## triclinic C₂₂H₁₀Cl₄N₂ [P1̄]
r²SCAN+D3(BJ) results
calculated energy gap: 1.48 eV

## orthorhombic Pt₃Ni₂CuAl₆ intermetallic [Cmmm], -0.75% equibiaxial strain in (001)
PET-OMat-S (machine-learned potential) results
E_strained − E_unstrained: 0.282 meV/atom
average in-plane stress (σ_xx + σ_yy)/2 (tensile > 0): -0.438 GPa